DFT (r2SCAN) predicts that Ta (Im-3m, #229) (tensile loading in the [211] direction, uniaxial stress state) has a distance between the Ta-Ta neighbours that the load stretches most (at 10% tensile strain) of 3.094 Å, a distance between the Ta-Ta neighbours that the load stretches most (at 12.5% tensile strain) of 3.159 Å, a distance between the Ta-Ta neighbours that the load stretches most (at 15% tensile strain) of 3.220 Å and a distance between the Ta-Ta neighbours that the load stretches most (at 16.2% tensile strain) of 3.240 Å.